Computed values

DFT (r2SCAN) run on Na2BeSe2 [Ibam, No. 72] finished: conduction-band effective mass = 0.26 m0
r²SCAN+rVV10 run on NaYIn2Br6 [R3, No. 146] finished: conduction-band effective mass = 1.10 m0
r²SCAN+rVV10 run on GaAlTe3 [Cc, No. 9] finished: conduction-band effective mass = 0.25 m0
r²SCAN+rVV10 run on C16H10AgF6N4O2Sb [P-1, No. 2] finished: conduction-band effective mass = 5.10 m0
r²SCAN+rVV10 run on vacancy-ordered double perovskite Cs2NbCl6 finished: conduction-band effective mass = 5.20 m0
DFT (r2SCAN) run on Ca4P6O19 [P-1] finished: conduction-band effective mass = 0.53 m0
DFT (r2SCAN) run on Nb2Ni3S8 [Pbam] finished: conduction-band effective mass = 0.78 m0
r²SCAN+rVV10 run on selenium disulfide [C2, No. 5] finished: conduction-band effective mass = 1.10 m0